- bare Mo(110), C atom (bonded to 4 C; one of 2 alike) of intact adsorbed 2,2,6,6-tetramethyl-3,5-heptanedione (enol), coverage 0.65 per nm²: r2SCAN+rVV10 shortest C–C bond length 1.53 Å, maximum bond distance r_max(C–C) 1.54 Å, height along the surface normal, measured from the adsorbate-free slab's topmost heavy atom 3.4 Å